First-principles data

* zirconium vanadium silicide (ZrVSi) (space group P4/nmm), (001) surface plane: PBEsol E_vac − E_F 3.00 eV
* Ag16HgZn7Si8Se32 (space group I-4), (103) surface: r2SCAN surface formation energy 0.41 J m-2
* SrHCl (space group P4/nmm): an optimally tuned hybrid with spin-orbit coupling theoretical band-gap energy 6.46 eV
* Ga2BaSiSe6 (space group P1), V_{Se}× center, in the selenium-rich limit: r2SCAN energy of formation 1.92 eV